We ran r2SCAN meta-GGA on Na2MgPd2 (space group I4/mmm) and found that its calculated bandgap is 0.0 eV.
We ran HSE06 hybrid DFT on Nb3O7F (space group Cmmm, No. 65) and found that its calculated smallest valence-to-conduction band separation at the same k-point is 3.72 eV and its calculated band gap with SOC is 2.98 eV.
When YZrF7 (space group P21, No. 4) is calculated with HSE06 hybrid DFT, the calculated bandgap is 8.4 eV.
We ran r2SCAN meta-GGA on the (001) surface of Ca5YGe3 (space group Pnma) and found that its surface energy σ is 0.6 J m-2.